Calculated properties

## Co8PdS8 in I4/mmm, Ni substituting for Co, 1 in 16
hybrid DFT (HSE06) results
density of states within about 0.4 eV of the Fermi level: 0.353 states/eV per atom

## Cu8Si in I4/mmm, (100) surface, 7.5 Å film
DFT-PBEsol results
work function: 4.55 eV